At the DFT-r2SCAN level, the O_i–P_Ru defect pair in hexagonal Ru (P63/mmc, No. 194) (96-site supercell, pair distance 3.31 Å, no shared host neighbors, O coordinated to 4 Ru) shows a relaxation volume change ΔV_rel on pairing of 0.8 Å3, a greatest distance moved by a host atom of 0.38 Å, a net Bader charge of oxygen of -0.96 e, a shortest oxygen-ruthenium distance of 1.88 Å, a net Bader charge of phosphorus of -0.33 e and a shortest phosphorus-ruthenium distance of 2.46 Å.
At the DFT-r2SCAN level, the substitutional Zr-F pair (both on Cu sites) in cubic Cu (Fm-3m, No. 225) (108-site cell, d_pair = 2.05 Å, site-to-site distance 2.53 Å, 4 host neighbors in common) shows a relaxation volume change ΔV_rel on pairing of 0.8 Å3, a greatest distance moved by a host atom of 0.27 Å, a net Bader charge of zirconium of 1.70 e, a shortest zirconium-copper distance of 2.62 Å, an offset Δr(Zr) from the lattice site of 0.31 Å and a net Bader charge of fluorine of -0.76 e.
At the DFT-r2SCAN level, a pair of hydrogen and oxygen interstitials in cubic Mo (Im-3m, No. 229) (108-site supercell, pair separation 2.38 Å, 1 common host neighbor, H coordinated by 4 Mo and O by 4 Mo) shows a relaxation volume change ΔV_rel on pairing of 0.9 Å3, a greatest distance moved by a host atom of 0.26 Å, a net Bader charge of hydrogen of -0.51 e, a shortest hydrogen-molybdenum distance of 1.86 Å, a net Bader charge of oxygen of -1.22 e and a shortest oxygen-molybdenum distance of 1.96 Å.